r2SCAN molecular dynamics gives one impact of a neutral 5 eV Cl atom on bare Si(100), with buckled dimers (p(2×2)) (incident along the normal, on a line that passes 1.79 Å from Si at the top and 0.84 Å from Si 1.4 Å below the top, slab at 0 K, depths below the host's highest atom, negative above it) (remark: one trajectory, not a mean) a depth of the projectile (at 1.3 fs) of -3.33 Å, a depth of the projectile (at 12.4 fs) of -2.70 Å, a depth of the projectile (at 22.9 fs) of -2.06 Å, a depth of the projectile (at 32.8 fs) of -1.43 Å, a depth of the projectile (at 43.2 fs) of -0.82 Å and a depth of the projectile (at 45 fs) of -0.73 Å.